ytterbium-doped AlN, hexagonal BN-like polymorph with planarity enforced, 33.3% cation-site doping, zero stress, one Al32Yb16N48 special quasirandom structure (SQS) / DFT-LDA (remark: not checked against measurements) / relative energy with respect to the wurtzite phase: 140.2 meV per formula unit